When MgLa2 in Cmcm is calculated with PET-MAD-S 1.6 (machine-learned potential) (remark: doubtful: it relaxed to a cell whose proportions differ from the given one's by over 8%; without LO-TO splitting), the highest optical phonon frequency at Γ is 227 1/cm.
We ran rVV10 on Pt4S3Se5 in P3m1 (+1% biaxial strain in the (0001) plane) (remark: without LO-TO splitting) and found that its highest optical phonon frequency at Γ is 287 1/cm.
When monoclinic Ag₆AsPS₈ in Pm, No. 6 (-2.4% [100] uniaxial strain, lateral dimensions fixed) is calculated with CHGNet 0.3.0 (machine-learned potential) (remark: without LO-TO splitting), the highest optical phonon frequency at Γ is 389 1/cm.
When cubic Cs₂NaIrF₆ (cesium sodium iridium fluoride) in Fm3̄m, No. 225 is calculated with DFT-PBEsol (remark: without LO-TO splitting), the highest optical phonon frequency at Γ is 534 1/cm.